First-principles data

formula & space group & case & method & remark & DOS within ~0.4 eV of E_F [states/eV per atom] \\
\hline
trigonal HfZrCN & P3m1 & selenium atom occupying a nitrogen lattice site, 1 in 9 & PBEsol & - & 0.317 \\
trigonal InAuSb2 & P3m1 & - & PBEsol & - & 0.558 \\
trigonal germanium(IV) selenide & P-3m1 & phosphorus atom occupying a selenium lattice site, 12.5% P & rev-vdW-DF2 & - & 0.279 \\
rhombohedral ordered Hf0.75Ti0.25C & R-3m & - & PBE & - & 0.150 \\
β-tungsten diphosphide & - & sulfur atom occupying a phosphorus lattice site (4-fold site), 1 in 24 & r2SCAN+SOC & - & 0.158 \\
trigonal GeSiCSn & P3m1 & nitrogen atom occupying a carbon lattice site, 25% N & PBE & - & 0.170 \\
trigonal Sn3Si3CGe5 & P3m1 & - & PBEsol & - & 0.124 \\
orthorhombic WIr3O8 & Immm & - & TPSS & - & 0.448 \\
L12 ScPt3 & - & lithium atom occupying a platinum lattice site, 16.7% Li & PBE & doubtful & 0.317 \\
TiSi & Cmmm & neutral Ti vacancy, 32-atom cell & r2SCAN & - & 0.587 \\
tetragonal Si2CGe & P-4m2 & - & SCAN & - & 0.162 \\
TaMoN2 & P3m1 & neutral Mo vacancy (site 1 of 2), 32-atom cell & PBEsol & - & 0.344 \\